Calculated properties

1. underdense amorphous InGaZnO4 of density 5.24 g/cm³, O atom (bonded to 2 In and 1 Ga; to 2 In, 1 Ga and 1 Zn without the defect; 3.10 Å from the defect) at an O vacancy (charge +2; the missing O was bonded to 2 Ga and 1 Zn; nearest metals Zn at 1.7 Å, Ga at 2.6 Å, Ga at 2.8 Å, Ga at 3.6 Å and Ga at 3.7 Å): HSE06 on r2SCAN geometries (remark: such values missed their lab check; a learned potential made the glass; includes a lasting rearrangement of the glass) ¹⁷O NMR quadrupolar coupling parameter C_Q 5.41 MHz